Relaxed structures from a DFT study of Al on Si's site at the C core of the basal 90° Shockley partial in SiC (P63mc)

They can include metastable forms and reference structures, such as a clean host or a free molecule. Learned potentials proposed many of the starting structures, and made any amorphous part.

The defect in the dipole's cell (AlC448Si447, charge +1), relaxed in r2SCAN:
896
Lattice="19.5304 -20.1947 -1.4829 17.7455 20.1947 1.5496 0 0 12.3107" pbc="T T T"
C 7.007 -2.98 -0.084
Si 5.329 -2.253 -0.103
C 19.093 -17.97 -0.035
Si 20.897 -17.345 -0.037
C 20.98 -15.452 -0.012
C 15.687 -15.422 -0.014
Si 17.465 -14.798 -0.009
Si 22.778 -14.829 -0.006
C 17.498 -12.907 0.013
C 22.813 -12.922 0.021
Si 15.738 -12.271 0.014
Si 21.043 -12.287 0.02
Si 26.39 -12.315 0.043
C 10.429 -10.413 0.024
C 15.736 -10.395 0.033
C 21.051 -10.391 0.039
Si 13.964 -9.774 0.034
Si 19.273 -9.76 0.04
Si 24.619 -9.752 0.048
C 8.648 -7.95 0.006
Si 10.42 -7.353 0.039
C 31.808 -5.316 0.027
Si 6.933 -4.851 -0.032
Si 28.177 -4.593 0.035
C 33.725 -2.81 -0.007
C 28.167 -2.611 0.001
Si 31.959 -2.159 -0.02
C 26.396 -10.394 0.05
C 13.942 -7.898 0.052
C 19.251 -7.863 0.06
C 24.614 -7.831 0.064
C 29.972 -7.826 0.051
Si 15.697 -7.256 0.061
Si 21.022 -7.233 0.065
Si 26.398 -7.187 0.065
C 10.411 -5.507 0.064
C 15.646 -5.374 0.086
C 20.97 -5.339 0.087
C 26.382 -5.26 0.079
Si 12.138 -4.816 0.086
Si 17.393 -4.727 0.09
Si 22.738 -4.698 0.093
C 12.083 -2.934 0.134
C 17.282 -2.835 0.114
C 22.628 -2.8 0.122
Si 15.483 -2.217 0.125
Si 20.797 -2.19 0.117
Si 26.236 -2.096 0.129
C 20.593 -0.305 0.135
Si 18.776 0.325 0.128
Si 10.317 -2.407 0.16
C 15.265 -0.334 0.151
Si 13.432 0.284 0.2
Si 24.05 0.38 0.188
C 25.876 -0.223 0.3
C 9.891 -0.583 0.455
C 8.305 -0.563 1.099
C 29.586 -0.199 1.306
C 4.429 -2.879 1.446
Si 7.887 -2.388 1.443
Si 2.707 -2.215 1.45
C 2.917 -0.321 1.41
Si 4.75 0.294 1.365
Si 31.41 0.399 1.433
C 4.911 2.183 1.418
Si 6.762 2.758 1.442
Si 18.244 -17.329 1.507
C 23.653 -15.472 1.529
C 18.325 -15.441 1.527
Si 14.836 -14.77 1.529
Si 20.112 -14.811 1.531
C 14.857 -12.892 1.55
Si 7.766 -7.347 1.538
C 7.778 -5.494 1.522
C 30.989 -2.758 1.531
Si 34.662 -2.189 1.526
Si 29.199 -2.073 1.503
C 34.861 -0.292 1.492
Si 36.677 0.336 1.501
C 31.581 2.279 1.502
Si 33.362 2.889 1.513
Si 28.17 3.03 1.528
C 6.818 4.676 1.491
C 28.181 4.87 1.542
Si 29.951 5.459 1.54
C 8.631 7.233 1.546
C 12.208 9.782 1.548
Si 10.43 10.433 1.543
C 15.798 12.31 1.53
C 21.099 12.284 1.534
Si 17.583 12.93 1.527
Si 22.87 12.889 1.535
Si 12.24 12.969 1.528
C 17.64 14.825 1.505
C 22.906 14.763 1.511
Si 14.096 15.481 1.503
Si 19.432 15.451 1.5
C 19.546 17.349 1.468
Si 17.804 17.994 1.47
C 20.15 -12.913 1.554
C 25.488 -12.944 1.575
Si 13.093 -12.265 1.552
Si 18.385 -12.281 1.555
Si 23.715 -12.299 1.566
C 13.088 -10.403 1.568
C 18.388 -10.393 1.575
C 23.724 -10.39 1.582
Si 11.314 -9.801 1.566
Si 16.614 -9.762 1.576
Si 21.943 -9.757 1.582
Si 27.291 -9.753 1.593
C 11.302 -7.943 1.578
C 16.589 -7.874 1.596
C 21.928 -7.851 1.601
C 27.295 -7.82 1.6
Si 13.054 -7.294 1.593
Si 18.352 -7.242 1.602
Si 23.706 -7.215 1.606
Si 29.079 -7.181 1.589
C 13.02 -5.423 1.621
C 18.297 -5.355 1.625
C 23.666 -5.311 1.626
C 29.09 -5.24 1.576
Si 9.541 -4.914 1.605
Si 14.753 -4.75 1.629
Si 20.055 -4.716 1.63
Si 25.445 -4.655 1.629
Si 30.92 -4.668 1.563
C 10.563 2.058 1.582
C 21.258 2.229 1.645
C 26.438 2.389 1.637
Si 12.299 2.761 1.64
Si 17.704 2.838 1.64
Si 22.988 2.884 1.643
C 12.241 4.673 1.604
C 17.62 4.726 1.611
C 22.927 4.762 1.609
Si 8.634 5.293 1.572
Si 14.017 5.328 1.603
Si 19.38 5.367 1.606
Si 24.664 5.437 1.595
C 13.995 7.24 1.578
C 19.343 7.258 1.583
C 24.646 7.302 1.577
C 29.955 7.323 1.56
Si 12.205 7.864 1.57
Si 17.558 7.879 1.578
Si 22.869 7.898 1.579
Si 28.181 7.928 1.563
C 17.551 9.771 1.557
C 22.857 9.767 1.562
Si 15.775 10.406 1.551
Si 21.088 10.398 1.556
Si 26.397 10.385 1.566
C 9.555 -3.087 1.671
C 14.655 -2.86 1.662
C 19.941 -2.821 1.653
C 25.359 -2.748 1.665
Si 12.869 -2.257 1.683
Si 18.128 -2.202 1.655
Si 23.493 -2.166 1.666
C 17.933 -0.317 1.668
C 23.242 -0.282 1.715
Si 16.111 0.31 1.682
Si 21.425 0.342 1.678
C 15.948 2.202 1.65
C 12.587 -0.383 1.762
Si 10.713 0.208 1.88
Si 26.608 0.552 1.869
Si 7.467 0.219 2.749
Si 28.848 0.56 2.82
C 5.599 -0.374 2.876
C 19.093 -17.97 3.044
Si 20.898 -17.345 3.042
Si 6.933 -4.849 3.045
C 7.005 -2.979 2.994
Si 5.324 -2.256 2.974
C 32.213 -0.265 2.984
Si 2.066 0.322 2.959
Si 34.03 0.355 3.026
C 7.588 2.075 2.953
C 2.228 2.211 2.981
C 34.197 2.24 3.05
C 29.009 2.395 3.046
Si 4.05 2.824 2.974
Si 30.771 2.955 3.047
Si 5.935 5.328 3.031
C 14.971 14.842 3.045
C 20.285 14.807 3.044
Si 22.067 15.422 3.04
Si 16.775 15.463 3.04
C 16.885 17.364 3.015
C 20.98 -15.452 3.066
C 15.687 -15.422 3.064
Si 17.465 -14.798 3.069
Si 22.778 -14.829 3.072
C 17.498 -12.907 3.09
C 22.813 -12.922 3.099
Si 15.738 -12.271 3.092
Si 21.043 -12.287 3.097
Si 26.39 -12.315 3.123
C 10.429 -10.413 3.102
C 15.736 -10.395 3.111
C 21.051 -10.391 3.117
C 26.396 -10.394 3.128
Si 13.964 -9.774 3.111
Si 19.273 -9.76 3.118
Si 24.619 -9.752 3.126
C 8.648 -7.95 3.083
C 13.942 -7.899 3.13
C 19.251 -7.863 3.138
C 24.614 -7.831 3.141
C 29.972 -7.826 3.129
Si 10.42 -7.352 3.116
Si 15.697 -7.256 3.138
Si 21.022 -7.233 3.143
Si 26.398 -7.187 3.143
C 10.412 -5.507 3.141
C 31.808 -5.316 3.105
Si 28.177 -4.593 3.113
C 33.725 -2.81 3.071
C 28.167 -2.611 3.078
Si 31.959 -2.159 3.057
C 9.528 4.712 3.113
C 14.94 4.709 3.148
C 20.281 4.738 3.15
C 25.551 4.833 3.135
C 30.812 4.82 3.074
Si 11.307 5.301 3.131
Si 16.709 5.352 3.144
Si 22.031 5.386 3.144
Si 27.303 5.475 3.092
C 11.32 7.234 3.11
C 16.674 7.252 3.12
C 21.999 7.268 3.121
C 27.297 7.329 3.1
Si 9.531 7.859 3.094
Si 14.884 7.87 3.114
Si 20.22 7.885 3.118
Si 25.521 7.918 3.112
C 9.537 9.79 3.082
C 14.883 9.773 3.093
C 20.208 9.768 3.098
C 25.512 9.775 3.106
Si 13.104 10.414 3.086
Si 18.437 10.403 3.092
Si 23.737 10.389 3.098
C 13.125 12.33 3.069
C 18.456 12.3 3.07
C 23.739 12.26 3.079
Si 14.918 12.942 3.065
Si 20.232 12.918 3.068
C 15.646 -5.375 3.163
C 20.97 -5.339 3.164
C 26.382 -5.26 3.157
Si 12.138 -4.814 3.163
Si 17.393 -4.727 3.168
Si 22.738 -4.698 3.171
C 12.084 -2.933 3.212
C 17.283 -2.835 3.192
C 22.628 -2.8 3.2
Si 10.321 -2.396 3.237
Si 15.483 -2.218 3.203
Si 20.797 -2.19 3.195
Si 26.236 -2.096 3.207
C 15.265 -0.335 3.23
C 20.593 -0.305 3.213
Si 18.775 0.324 3.205
C 13.253 2.168 3.201
C 18.615 2.215 3.183
C 23.875 2.262 3.188
Al 9.539 2.68 3.155
Si 15.019 2.816 3.184
Si 20.36 2.854 3.178
Si 25.571 2.978 3.174
Si 13.43 0.28 3.276
Si 24.049 0.38 3.265
C 25.875 -0.223 3.377
C 9.897 -0.567 3.539
C 8.311 -0.557 4.17
C 29.585 -0.199 4.383
Si 4.752 0.294 4.441
C 4.429 -2.878 4.526
Si 7.889 -2.386 4.518
Si 2.707 -2.215 4.529
C 2.918 -0.32 4.491
Si 31.409 0.4 4.511
C 4.916 2.182 4.512
Si 6.769 2.757 4.497
C 19.546 17.348 4.547
Si 17.804 17.994 4.548
C 17.992 19.89 4.522
Si 18.244 -17.329 4.585
C 23.653 -15.472 4.608
C 18.325 -15.44 4.605
Si 14.835 -14.77 4.606
Si 20.111 -14.811 4.608
C 14.856 -12.892 4.627
C 20.15 -12.913 4.632
Si 13.093 -12.265 4.629
Si 18.384 -12.281 4.633
Si 23.714 -12.299 4.643
C 13.088 -10.403 4.646
Si 11.314 -9.801 4.644
Si 7.766 -7.347 4.616
C 7.778 -5.494 4.599
Si 30.92 -4.668 4.641
C 30.989 -2.758 4.609
Si 34.662 -2.189 4.604
Si 29.199 -2.073 4.58
C 34.861 -0.292 4.57
Si 36.677 0.336 4.579
C 31.581 2.279 4.579
Si 33.362 2.889 4.591
Si 28.17 3.03 4.605
C 6.819 4.674 4.567
C 28.181 4.87 4.62
Si 8.634 5.294 4.625
Si 29.951 5.459 4.618
C 8.631 7.234 4.64
C 29.955 7.323 4.637
Si 12.205 7.864 4.645
Si 28.181 7.929 4.641
C 12.208 9.782 4.629
C 17.551 9.771 4.634
C 22.857 9.767 4.64
Si 10.43 10.433 4.62
Si 15.775 10.405 4.628
Si 21.088 10.398 4.633
Si 26.397 10.385 4.643
C 15.798 12.31 4.608
C 21.099 12.284 4.611
Si 17.583 12.93 4.605
Si 22.87 12.889 4.613
Si 12.24 12.969 4.606
C 17.64 14.825 4.583
C 22.905 14.764 4.589
Si 14.096 15.481 4.581
Si 19.432 15.451 4.578
C 25.486 -12.947 4.653
C 18.388 -10.393 4.653
C 23.724 -10.391 4.66
Si 16.614 -9.762 4.654
Si 21.943 -9.757 4.66
Si 27.291 -9.753 4.67
C 11.302 -7.943 4.655
C 16.589 -7.874 4.674
C 21.928 -7.851 4.679
C 27.295 -7.821 4.678
Si 13.054 -7.294 4.671
Si 18.352 -7.242 4.68
Si 23.706 -7.215 4.683
Si 29.079 -7.181 4.667
C 13.02 -5.423 4.698
C 18.297 -5.355 4.703
C 23.667 -5.312 4.704
C 29.09 -5.24 4.654
Si 9.541 -4.913 4.68
Si 14.753 -4.751 4.707
Si 20.055 -4.716 4.708
Si 25.445 -4.656 4.706
C 9.556 -3.085 4.746
C 14.656 -2.862 4.74
C 19.941 -2.821 4.731
C 25.359 -2.748 4.743
Si 18.128 -2.202 4.732
Si 23.493 -2.166 4.743
C 17.933 -0.317 4.746
C 15.948 2.201 4.728
C 21.258 2.229 4.722
C 26.438 2.389 4.715
Si 12.307 2.758 4.739
Si 17.705 2.838 4.717
Si 22.988 2.884 4.721
C 12.24 4.67 4.68
C 17.62 4.726 4.688
C 22.927 4.762 4.687
Si 14.017 5.327 4.68
Si 19.38 5.367 4.684
Si 24.664 5.437 4.673
C 13.995 7.239 4.656
C 19.343 7.258 4.66
C 24.646 7.302 4.655
Si 17.558 7.879 4.656
Si 22.869 7.898 4.656
Si 12.871 -2.26 4.761
C 12.591 -0.387 4.843
C 23.242 -0.282 4.792
Si 16.111 0.31 4.76
Si 21.425 0.342 4.756
C 10.574 2.052 4.803
Si 26.608 0.552 4.946
Si 10.721 0.194 4.983
Si 7.496 0.213 5.818
Si 28.848 0.56 5.897
C 5.615 -0.361 5.952
Si 2.067 0.322 6.037
C 7.686 2.105 6.037
C 19.093 -17.969 6.122
Si 20.898 -17.344 6.12
C 20.98 -15.451 6.144
C 15.687 -15.422 6.141
Si 17.464 -14.797 6.146
Si 22.778 -14.828 6.149
Si 6.933 -4.85 6.122
C 7.008 -2.979 6.07
C 33.725 -2.81 6.149
Si 5.33 -2.252 6.05
Si 31.959 -2.159 6.135
C 32.212 -0.265 6.062
Si 34.03 0.355 6.104
C 2.228 2.212 6.061
C 34.197 2.241 6.128
C 29.009 2.395 6.123
Si 4.049 2.825 6.053
Si 30.771 2.955 6.125
Si 5.934 5.327 6.105
C 13.125 12.33 6.148
C 18.456 12.3 6.148
Si 14.918 12.942 6.143
Si 20.233 12.918 6.146
C 14.971 14.842 6.123
C 20.285 14.807 6.122
Si 22.067 15.422 6.119
Si 16.775 15.463 6.118
C 16.885 17.364 6.093
C 17.498 -12.906 6.168
C 22.813 -12.922 6.177
Si 15.738 -12.271 6.17
Si 21.043 -12.287 6.175
Si 26.39 -12.321 6.199
C 10.429 -10.413 6.18
C 15.736 -10.395 6.189
C 21.051 -10.391 6.195
C 26.399 -10.399 6.206
Si 13.964 -9.774 6.189
Si 19.273 -9.76 6.196
Si 24.62 -9.754 6.203
C 8.648 -7.95 6.161
C 13.941 -7.898 6.208
C 19.251 -7.863 6.216
C 24.615 -7.833 6.219
C 29.972 -7.826 6.207
Si 10.42 -7.352 6.194
Si 15.697 -7.256 6.216
Si 21.022 -7.233 6.221
Si 26.398 -7.188 6.22
C 10.411 -5.507 6.218
C 15.646 -5.375 6.242
C 20.97 -5.339 6.242
C 26.382 -5.26 6.234
C 31.808 -5.316 6.183
Si 12.138 -4.816 6.241
Si 17.393 -4.727 6.246
Si 22.738 -4.698 6.249
Si 28.177 -4.593 6.191
C 28.167 -2.612 6.156
Si 9.567 2.683 6.215
C 9.531 4.625 6.192
C 14.942 4.71 6.226
C 20.282 4.738 6.228
C 25.551 4.833 6.213
C 30.812 4.82 6.151
Si 11.321 5.291 6.205
Si 16.711 5.353 6.222
Si 22.031 5.386 6.222
Si 27.303 5.475 6.169
C 11.311 7.221 6.186
C 16.675 7.252 6.198
C 21.999 7.268 6.199
C 27.297 7.329 6.178
Si 9.529 7.864 6.171
Si 14.884 7.87 6.191
Si 20.22 7.885 6.196
Si 25.521 7.918 6.19
C 9.538 9.791 6.162
C 14.883 9.773 6.171
C 20.208 9.768 6.176
C 25.512 9.775 6.183
Si 13.104 10.414 6.165
Si 18.437 10.403 6.17
Si 23.737 10.389 6.176
C 23.739 12.26 6.157
C 12.084 -2.934 6.29
C 17.283 -2.835 6.27
C 22.628 -2.8 6.278
Si 10.319 -2.406 6.316
Si 15.484 -2.218 6.28
Si 20.797 -2.191 6.273
Si 26.236 -2.096 6.284
C 15.267 -0.335 6.309
C 20.593 -0.305 6.291
Si 18.776 0.324 6.283
Si 24.05 0.38 6.343
C 13.272 2.171 6.287
C 18.615 2.215 6.26
C 23.875 2.263 6.266
Si 15.03 2.818 6.266
Si 20.36 2.854 6.256
Si 25.572 2.979 6.251
Si 13.435 0.281 6.354
C 25.876 -0.223 6.455
C 9.895 -0.581 6.618
C 8.31 -0.562 7.252
C 29.585 -0.199 7.461
Si 4.758 0.295 7.517
C 4.432 -2.875 7.602
Si 7.888 -2.391 7.597
Si 2.709 -2.213 7.606
C 2.923 -0.319 7.567
C 34.861 -0.292 7.647
Si 31.409 0.4 7.589
C 4.933 2.183 7.582
Si 6.783 2.766 7.585
C 6.82 4.675 7.646
C 19.546 17.349 7.625
Si 17.804 17.994 7.626
C 17.992 19.891 7.601
Si 18.242 -17.329 7.662
C 23.655 -15.472 7.684
C 18.324 -15.44 7.682
Si 14.835 -14.77 7.684
Si 20.111 -14.811 7.686
C 14.856 -12.892 7.705
C 20.149 -12.913 7.709
C 25.487 -12.947 7.731
Si 13.093 -12.265 7.707
Si 18.384 -12.28 7.711
Si 23.714 -12.299 7.721
C 13.088 -10.403 7.724
C 18.388 -10.393 7.73
C 23.725 -10.391 7.738
Si 11.314 -9.801 7.722
Si 16.614 -9.762 7.732
Si 21.943 -9.757 7.738
Si 27.292 -9.755 7.748
C 11.302 -7.943 7.733
Si 7.766 -7.348 7.693
Si 13.054 -7.294 7.749
Si 29.079 -7.181 7.744
C 7.777 -5.495 7.676
C 29.09 -5.24 7.731
Si 30.92 -4.668 7.719
C 30.989 -2.758 7.687
Si 34.662 -2.189 7.682
Si 29.199 -2.073 7.658
Si 36.677 0.336 7.657
C 31.581 2.279 7.657
Si 33.362 2.89 7.668
Si 28.17 3.03 7.683
C 28.181 4.87 7.697
Si 8.631 5.281 7.711
Si 29.951 5.459 7.695
C 8.636 7.218 7.71
C 13.994 7.239 7.734
C 19.343 7.258 7.738
C 24.646 7.302 7.732
C 29.955 7.323 7.715
Si 12.203 7.859 7.723
Si 17.559 7.879 7.733
Si 22.869 7.898 7.734
Si 28.181 7.928 7.718
C 12.207 9.778 7.706
C 17.551 9.771 7.712
C 22.857 9.767 7.717
Si 10.43 10.433 7.699
Si 15.776 10.405 7.706
Si 21.088 10.398 7.711
Si 26.397 10.385 7.721
C 15.798 12.31 7.685
C 21.099 12.284 7.689
Si 17.583 12.931 7.683
Si 22.871 12.889 7.69
Si 12.241 12.97 7.684
C 17.64 14.825 7.661
C 22.906 14.763 7.666
Si 14.096 15.481 7.658
Si 19.432 15.451 7.656
C 16.589 -7.874 7.752
C 21.928 -7.852 7.756
C 27.295 -7.822 7.755
Si 18.352 -7.242 7.758
Si 23.706 -7.216 7.761
C 13.02 -5.423 7.776
C 18.297 -5.355 7.78
C 23.667 -5.312 7.781
Si 9.541 -4.916 7.759
Si 14.752 -4.75 7.785
Si 20.055 -4.716 7.786
Si 25.445 -4.656 7.784
C 9.555 -3.09 7.826
C 14.654 -2.859 7.817
C 19.941 -2.821 7.809
C 25.359 -2.748 7.82
Si 12.867 -2.258 7.838
Si 18.128 -2.202 7.81
Si 23.493 -2.166 7.821
C 17.933 -0.317 7.824
Si 16.113 0.31 7.838
Si 21.425 0.342 7.833
C 10.514 2.085 7.82
C 15.953 2.202 7.809
C 21.259 2.229 7.8
C 26.438 2.389 7.792
Si 12.309 2.765 7.804
Si 17.708 2.839 7.796
Si 22.989 2.884 7.798
C 12.24 4.671 7.759
C 17.621 4.726 7.766
C 22.927 4.762 7.764
Si 14.021 5.328 7.758
Si 19.381 5.367 7.762
Si 24.665 5.437 7.75
C 12.582 -0.378 7.92
C 23.242 -0.282 7.87
Si 26.608 0.552 8.024
Si 10.706 0.19 8.052
Si 7.493 0.21 8.899
C 5.615 -0.36 9.03
Si 28.848 0.56 8.976
C 7.007 -2.98 9.149
Si 5.33 -2.252 9.129
C 32.212 -0.265 9.139
Si 2.069 0.323 9.114
C 7.683 2.105 9.12
C 2.233 2.213 9.136
Si 4.056 2.826 9.129
C 19.092 -17.97 9.197
Si 20.897 -17.344 9.195
C 20.979 -15.451 9.22
C 15.687 -15.422 9.219
Si 17.464 -14.797 9.224
Si 22.777 -14.828 9.227
C 17.498 -12.907 9.246
Si 15.738 -12.271 9.247
C 8.648 -7.95 9.239
Si 6.933 -4.851 9.2
C 33.725 -2.81 9.226
C 28.167 -2.612 9.234
Si 31.959 -2.159 9.213
Si 34.029 0.355 9.181
C 34.196 2.241 9.205
C 29.009 2.395 9.201
Si 30.771 2.955 9.203
C 30.812 4.82 9.229
Si 5.934 5.328 9.187
Si 27.303 5.475 9.247
Si 9.53 7.859 9.249
C 9.537 9.787 9.238
C 14.883 9.772 9.248
Si 13.104 10.413 9.242
Si 18.437 10.404 9.247
C 13.125 12.329 9.225
C 18.456 12.3 9.225
C 23.738 12.259 9.235
Si 14.918 12.942 9.221
Si 20.233 12.919 9.223
C 14.971 14.842 9.201
C 20.286 14.808 9.2
Si 22.068 15.423 9.196
Si 16.775 15.464 9.196
C 16.885 17.364 9.17
C 22.812 -12.922 9.253
Si 21.043 -12.287 9.252
Si 26.39 -12.321 9.278
C 10.429 -10.413 9.257
C 15.736 -10.395 9.266
C 21.051 -10.391 9.272
C 26.399 -10.398 9.284
Si 13.964 -9.774 9.267
Si 19.273 -9.76 9.273
Si 24.62 -9.754 9.281
C 13.941 -7.899 9.285
C 19.251 -7.863 9.293
C 24.615 -7.833 9.296
C 29.972 -7.826 9.283
Si 10.42 -7.353 9.272
Si 15.696 -7.256 9.294
Si 21.022 -7.233 9.298
Si 26.398 -7.187 9.298
C 10.412 -5.508 9.296
C 15.646 -5.374 9.319
C 20.97 -5.339 9.32
C 26.382 -5.26 9.312
C 31.808 -5.316 9.26
Si 12.138 -4.816 9.319
Si 17.393 -4.727 9.324
Si 22.738 -4.698 9.326
Si 28.177 -4.593 9.268
C 17.282 -2.835 9.348
C 18.618 2.215 9.338
C 23.875 2.263 9.344
Si 9.55 2.691 9.299
Si 15.025 2.817 9.34
Si 20.362 2.854 9.334
Si 25.572 2.979 9.329
C 9.528 4.626 9.273
C 14.941 4.709 9.304
C 20.282 4.738 9.305
C 25.551 4.833 9.29
Si 11.322 5.291 9.288
Si 16.711 5.353 9.3
Si 22.032 5.386 9.299
C 11.312 7.219 9.265
C 16.674 7.252 9.275
C 21.999 7.269 9.276
C 27.297 7.329 9.256
Si 14.884 7.87 9.269
Si 20.22 7.886 9.273
Si 25.521 7.918 9.268
C 20.208 9.768 9.253
C 25.512 9.775 9.261
Si 23.737 10.389 9.254
C 12.084 -2.933 9.367
C 22.629 -2.8 9.355
Si 10.319 -2.406 9.392
Si 15.482 -2.217 9.358
Si 20.797 -2.191 9.35
Si 26.236 -2.096 9.362
C 15.263 -0.334 9.386
C 20.594 -0.305 9.369
Si 13.429 0.281 9.433
Si 18.777 0.325 9.361
Si 24.05 0.38 9.421
C 13.254 2.17 9.357
C 25.876 -0.223 9.533
C 9.895 -0.576 9.691
C 8.309 -0.561 10.33
C 29.585 -0.199 10.539
C 2.922 -0.319 10.644
Si 4.757 0.295 10.597
Si 18.243 -17.329 10.739
C 4.431 -2.875 10.68
Si 7.888 -2.39 10.675
Si 2.708 -2.214 10.683
Si 29.199 -2.073 10.736
C 34.861 -0.292 10.724
Si 36.677 0.336 10.733
Si 31.409 0.399 10.667
C 4.932 2.183 10.66
C 31.581 2.279 10.735
Si 6.781 2.766 10.672
Si 33.362 2.89 10.746
C 6.819 4.675 10.725
C 17.64 14.825 10.738
C 22.906 14.764 10.744
Si 14.095 15.481 10.736
Si 19.433 15.452 10.733
C 19.547 17.35 10.702
Si 17.805 17.994 10.703
C 17.994 19.891 10.677
C 23.652 -15.472 10.761
C 18.325 -15.44 10.76
Si 14.835 -14.77 10.762
Si 20.111 -14.811 10.764
C 14.856 -12.892 10.783
C 20.15 -12.913 10.787
C 25.486 -12.946 10.807
Si 13.093 -12.265 10.785
Si 18.384 -12.281 10.788
Si 23.713 -12.299 10.799
C 13.088 -10.403 10.801
C 18.388 -10.393 10.808
C 23.724 -10.39 10.815
Si 11.314 -9.801 10.8
Si 16.614 -9.762 10.809
Si 21.943 -9.757 10.815
Si 27.291 -9.753 10.826
C 11.302 -7.943 10.811
C 16.589 -7.874 10.83
C 21.928 -7.851 10.834
C 27.295 -7.821 10.833
Si 7.766 -7.348 10.771
Si 13.054 -7.294 10.826
Si 18.352 -7.242 10.835
Si 23.706 -7.215 10.839
Si 29.079 -7.181 10.822
C 7.778 -5.495 10.754
C 29.09 -5.24 10.809
Si 9.541 -4.916 10.836
Si 30.92 -4.668 10.796
C 30.989 -2.758 10.764
Si 34.662 -2.189 10.759
Si 28.17 3.03 10.761
C 12.24 4.672 10.837
C 17.621 4.727 10.844
C 22.927 4.762 10.842
C 28.181 4.87 10.775
Si 8.631 5.281 10.798
Si 14.021 5.329 10.837
Si 19.381 5.367 10.839
Si 24.665 5.437 10.828
Si 29.951 5.459 10.773
C 8.636 7.218 10.787
C 13.994 7.239 10.811
C 19.343 7.258 10.815
C 24.646 7.302 10.81
C 29.955 7.323 10.793
Si 12.203 7.86 10.803
Si 17.559 7.88 10.811
Si 22.869 7.898 10.812
Si 28.181 7.928 10.796
C 12.207 9.778 10.783
C 17.551 9.771 10.79
C 22.857 9.767 10.795
Si 10.43 10.433 10.776
Si 15.776 10.406 10.784
Si 21.088 10.398 10.789
Si 26.397 10.385 10.799
C 15.799 12.31 10.763
C 21.099 12.284 10.767
Si 17.583 12.931 10.76
Si 22.87 12.889 10.768
Si 12.241 12.97 10.761
C 13.019 -5.423 10.854
C 18.297 -5.355 10.858
C 23.667 -5.311 10.858
Si 14.752 -4.75 10.863
Si 20.055 -4.716 10.863
Si 25.445 -4.656 10.862
C 9.555 -3.089 10.902
C 14.653 -2.858 10.895
C 19.941 -2.821 10.886
C 25.359 -2.748 10.898
Si 12.866 -2.257 10.917
Si 18.128 -2.202 10.888
Si 23.493 -2.166 10.899
C 17.933 -0.317 10.901
C 23.242 -0.282 10.948
Si 16.112 0.311 10.915
Si 21.425 0.342 10.911
C 10.51 2.087 10.874
C 15.952 2.202 10.881
C 21.259 2.229 10.878
C 26.438 2.389 10.87
Si 12.308 2.767 10.883
Si 17.708 2.839 10.872
Si 22.989 2.884 10.876
C 12.58 -0.377 10.999
Si 10.703 0.192 11.132
Si 26.608 0.552 11.102
Si 7.491 0.213 11.982
C 5.613 -0.361 12.109
Si 28.848 0.56 12.053
C 32.213 -0.265 12.217
Si 2.066 0.322 12.19
C 7.683 2.104 12.199
C 2.226 2.212 12.21
Si 4.046 2.825 12.205
C 16.885 17.364 12.247
Si 34.03 0.355 12.259
C 34.197 2.24 12.283
C 29.009 2.395 12.279
Si 30.771 2.955 12.281
C 30.812 4.82 12.307
Si 5.933 5.328 12.268
Si 27.303 5.475 12.325
C 11.311 7.222 12.344
C 27.297 7.329 12.334
Si 9.529 7.864 12.327
Si 14.884 7.87 12.348
Si 25.521 7.918 12.345
C 9.538 9.791 12.314
C 14.883 9.773 12.325
C 20.208 9.768 12.331
C 25.512 9.775 12.339
Si 13.104 10.414 12.319
Si 18.437 10.404 12.325
Si 23.737 10.389 12.331
C 13.125 12.33 12.302
C 18.456 12.3 12.303
C 23.738 12.259 12.312
Si 14.918 12.942 12.298
Si 20.233 12.919 12.301
C 14.971 14.842 12.278
C 20.286 14.808 12.277
Si 22.068 15.423 12.274
Si 16.775 15.464 12.273
C 13.268 2.173 12.427
C 18.615 2.215 12.416
C 23.875 2.262 12.422
Si 9.565 2.684 12.386
Si 15.028 2.819 12.414
Si 20.36 2.854 12.412
Si 25.572 2.979 12.407
C 9.53 4.626 12.353
C 14.942 4.711 12.381
C 20.282 4.738 12.383
C 25.551 4.833 12.368
Si 11.32 5.292 12.37
Si 16.711 5.354 12.377
Si 22.031 5.386 12.377
C 16.675 7.253 12.353
C 21.999 7.268 12.354
Si 20.22 7.885 12.351
C 17.992 19.89 13.754
